{"formula": "reaction Ir(MeCp)(cod)(g) + 75/2 N2O(g) → Ir(s) + 14 CO2(g) + 75/2 N2(g) + 19/2 H2O(g)", "case": "cod: 1,5-cyclooctadiene", "xc": "rev-vdW-DF2", "remark": "this method missed its lab check, putting depositions too far uphill", "electronic energy of reaction [eV]": -88.35, "ΔG_rxn (200 °C, each gas at 1 bar) [eV]": -106.43, "ΔG_rxn (300 °C, each gas at 1 bar) [eV]": -109.85, "ΔG_rxn (400 °C, each gas at 1 bar) [eV]": -113.33}
{"formula": "a free-standing (101) film of 6 cation layers cut from tetragonal (P42/nmc) HfO2", "case": "indexed on a 3.6 × 3.6 × 5.2 Å cell, bare, doped with 2 Lu for Hf and 1 O vacancy per 45 Å² cell, dopants in the second cation layer", "xc": "LDA on r2SCAN+rVV10 geometries", "remark": "the same calculation in r2SCAN+rVV10 missed its lab check; the doped film is only metastable; includes the doped film's leaving its phase with the dopants in the middle", "segregation energy from the film's middle (negative if favorable) [eV per Lu]": -0.245}
{"formula": "the reaction Rh(cyclo[C(CH2)CHCHCHCH])(chd)* → Rh(chd)* + cyclo[C(CH2)CHCHCHCH]* on Rh(111)", "case": "chd: 1,3-cyclohexadiene", "xc": "harmonic transition-state theory on rev-vdW-DF2", "remark": "this method missed its lab check on barriers; no saddle, as the path falls straight to the products", "log10 of the forward rate constant in s⁻¹ at 200 °C": 10.7, "log10 of the forward rate constant in s⁻¹ at 300 °C": 11.1, "log10 of the forward rate constant in s⁻¹ at 400 °C": 11.3, "lg(k_rev/s⁻¹) at 300 °C, site-normalised, unit coverages": 7.8}
{"formula": "gas-phase DEA reaction BBrI + e⁻ → BBr + I⁻", "xc": "CCSD(T)//ωB97X-D3(BJ)", "remark": "not checked against measurements", "reaction threshold energy from thermochemistry at 0 K [eV]": -1.13}
{"formula": "Si(100)-(2×1):Cl with one Cl per dimer Si atom", "case": "one impact of a neutral 50 eV Ar atom, incident at 75° from the normal, on a line that passes 1.52 Å from Cl 1.9 Å above the top and 0.90 Å from Cl 1.9 Å above the top, slab at 0 K, at the moment of the greatest force on the projectile", "xc": "PBEsol on r2SCAN geometries", "remark": "not checked against measurements; one trajectory, not a mean", "PE vs. resting slab + distant projectile [eV]": 5.51}
{"formula": "gaseous Y(SiH3)Cl2⁻", "case": "doublet, anion of: dichloro(silyl)yttrium", "xc": "ωB97X-D3(BJ)", "Hirshfeld atomic charge of Y [e]": 0.19, "silyl group charge (Hirshfeld) [e]": -0.42, "Hirshfeld charge per Cl atom [e]": -0.38, "Hirshfeld ρs(Y)": 0.92, "Hirshfeld ρ_spin(SiH₃)": 0.05, "spin population (Hirshfeld) of each chlorine atom": 0.02}
{"formula": "indium(III) phosphide", "case": "silver atom occupying an indium lattice site (AgIn), charge state -2, free-carrier scattering neglected", "xc": "PBEsol (partly with r2SCAN force constants) + T-matrix and Boltzmann transport", "remark": "the same calculation in r2SCAN missed its lab check on dopants that give free carriers; the defect's scattering is probably a little low; the change in the bonds probably reaches beyond the atoms calculated", "critical defect concentration for a 10% drop in κL at 300 K [per cm³]": 7.2e+18, "critical defect concentration for a 50% drop in κL at 300 K [per cm³]": 1.3e+20}
{"formula": "InAs (F-43m) with Ge on 3.7% of the As sites (6.6×10²⁰ cm⁻³)", "case": "periodic array of neutral dopants, at the undoped r2SCAN+rVV10 lattice, no spin-orbit coupling", "xc": "r2SCAN", "remark": "not checked against measurements", "Fermi energy measured down from the top of the valence band in the dopant-free host with as many holes and a uniform neutralizing background [eV]": 0.203}
{"formula": "copper dialuminide", "sg": "I4/mcm, #140", "case": "aluminum vacancy defect (VAl)", "xc": "r2SCAN", "remark": "not checked against measurements", "pressure derivative of the migration enthalpy, ∂Hm/∂p, for jumps within the basal plane [Å3]": 3.0, "harmonic TST attempt frequency (Vineyard) for basal-plane hops [THz]": 2.5, "absolute value of the imaginary vibrational frequency at the transition state for diffusion within the basal plane [THz]": 3.7}
{"formula": "the gas-phase dissociative electron attachment e⁻ + InCl2(StBu) → InCl(StBu) + Cl⁻", "xc": "B2GP-PLYP-D3(BJ)//ωB97X-D3(BJ)", "remark": "not checked against measurements", "reaction threshold energy from thermochemistry at 0 K [eV]": 0.24}
{"formula": "amorphous Si3N4 with 4.3 NH2 and 4.3 NH per nm²", "case": "reaction NH2* + Si(nBu)(OH)3 → C4H11O3Si* + NH3 (Si(nBu)(OH)3 = butyltrihydroxysilane), 1.16 nm² cell", "xc": "ωB97M-V//r2SCAN+rVV10", "remark": "r2SCAN+rVV10 missed its lab check on barriers; its edge-sharing tetrahedra may be unusually reactive; one patch of a glass that a learned potential made; the slab has a lower form", "activation barrier from the adsorbed state [eV]": 1.11, "ETS relative to the separated reactants [eV]": -0.31}
{"formula": "Ir(CH2CHCH2)3 adsorbed on Si-terminated IrSi(011) (axes b < a < c)", "xc": "rev-vdW-DF2", "remark": "this method missed its lab check", "energy of adsorption (negative = exothermic) [eV]": -2.29, "formation energy with Ir(s), CH4(g) and H2(g) as reference states [eV]": 8.47}
{"formula": "polar orthorhombic hafnium dioxide", "sg": "Pca21, #29", "case": "vacancy–vacancy complex (VO–VHf), ground-state structure at each charge state q", "xc": "HSE06", "remark": "the supercell may bias an open shell's anisotropy; not checked against measurements", "lowest eigenvalue of the elastic dipole tensor in charge state -3, with the Fermi level at the VBM (positive for lattice expansion) [eV]": 2.5, "middle eigenvalue of the elastic dipole tensor, charge state -3, EF at the valence band maximum (positive for lattice expansion) [eV]": 13.3, "maximum principal elastic dipole, charge -3, EF − E_VBM = 0 (positive for expansion) [eV]": 14.9}
{"formula": "amorphous In-Zn oxide (In:Zn = 5:1)", "case": "In atom (neighbours O at 2.10, 2.12, 2.19, 2.19 and 2.29 Å; nearest metal Zn at 3.01 Å; 3.67 Å from the defect) at an O vacancy (charge +1; the missing O was bonded to 4 In; nearest metals In at 1.9 Å, In at 2.1 Å, In at 2.4 Å, In at 2.9 Å and In at 3.7 Å)", "xc": "HSE06 on r2SCAN geometries", "remark": "a learned potential made the glass; it may ionize in a larger cell; this form is never the stable one in HSE06", "s-orbital spin population in the atom's PAW sphere [electrons]": 0.002, "α minus β p-electron population in the atom's PAW sphere [electrons]": 0.000, "d spin density integrated over the atom's PAW sphere [electrons]": 0.000}
{"formula": "gas-phase reaction Ru(CO)4(PF3) → Ru(CO)3(PF3) + CO", "xc": "PBE0-D3(BJ)", "remark": "this method missed its lab check", "bond dissociation enthalpy at 298 K [kJ/mol]": 153.4, "reaction entropy at 298 K and 1 bar [J/(mol K)]": 149}
{"formula": "CoH(PF3)* dissociation to Co(PF3)* + H* on the CoAl(110) surface exposing both Al and Co", "xc": "RPBE//rev-vdW-DF2", "remark": "this method puts whole depositions too far uphill; a ligand is bound by another atom than usual; the program warned about an electronic state", "reaction energy with each species adsorbed separately [eV]": -0.06}
{"formula": "gas-phase dissociation GaBr3(py)⁺ → GaBr3 + pyridine⁺", "case": "py: pyridine", "xc": "ωB97M-V//ωB97X-D3(BJ)", "remark": "not checked against measurements", "D(0 K) [eV]": 1.51}
{"formula": "Cu2O(100) with 5.6 bridging OH per nm² (a model of copper's native oxide), carrying the product of O-H* + RuO4 → O-RuO3(OH)*", "case": "reaction RuO3(OH)* + H2 → RuHO3* + H2O, slab cell with a surface area of 1.43 nm²", "xc": "rev-vdW-DF2//r2SCAN+rVV10", "remark": "not checked against measurements; a higher saddle may lie on the way; a lower path may exist; a spin crossing wasn't calculated; its electronic state is in doubt; the precursor's own reaction is doubtful", "activation barrier from the adsorbed state [eV]": 1.40, "ETS relative to the separated reactants [eV]": 1.32}
{"formula": "decomposition of adsorbed Al(CH3)I2 to adsorbed AlI2 and adsorbed CH3 on the Cu(111) surface", "xc": "RPBE//rev-vdW-DF2", "remark": "this method puts whole depositions too far uphill", "reaction energy with each species adsorbed separately [eV]": 0.95}
{"formula": "reaction NbH3(Cp)* → NbH3* + (Cp)* on Si-terminated NbSi2(10-12)", "xc": "harmonic transition-state theory on RPBE//rev-vdW-DF2", "remark": "the surface itself rearranges; only an estimate, as no saddle converged", "log10 of the forward rate constant in s⁻¹ at 200 °C": -15.2, "log10 of the forward rate constant in s⁻¹ at 300 °C": -10.2, "log10 of the forward rate constant in s⁻¹ at 400 °C": -6.7, "lg(k_rev/s⁻¹) at 300 °C, site-normalised, unit coverages": 4.3}
{"formula": "D019 WIr3", "case": "geometry optimized at the r²SCAN level", "xc": "LAK + Boltzmann transport with a constant mean free path", "remark": "the same calculation in r2SCAN missed its lab check; a component's sign depends on the scattering that is assumed", "initial slope dρ_H/dB of the ordinary Hall resistivity for B ∥ a at 295 K (negative if electron-like) [×10⁻¹⁰ m³/C]": -1.12, "ordinary Hall resistivity per unit field ρH/B at 295 K for weak B along c (negative for electron-like conduction) [×10⁻¹⁰ m³/C]": 2.86, "direction-averaged ordinary low-field Hall coefficient RH at 295 K (negative for electrons) [×10⁻¹⁰ m³/C]": 0.209}
{"formula": "gas-phase ion-pair formation e⁻ + PhOMe → C7H7O⁺ (SMILES [CH2]Oc1ccccc1) + H⁻ + e⁻", "case": "parent molecule: anisole", "xc": "r2SCAN-D4//ωB97X-D3(BJ)", "remark": "not checked against measurements", "reaction threshold energy from thermochemistry at 0 K [eV]": 10.26}
{"formula": "gaseous AlCl3(NCMe)", "case": "name: (acetonitrile)trichloroaluminium", "xc": "ωB97M-V without VV10//ωB97X-D3(BJ)", "remark": "not checked against measurements", "mean static electronic polarisability [Å3]": 14.1}
{"formula": "the gas-phase dissociation GeMe(SiH3) → Ge(SiH3) + CH3", "xc": "PBE0-D3(BJ)//ωB97X-D3(BJ)", "remark": "not checked against measurements", "BDE(0 K) [eV]": 2.60}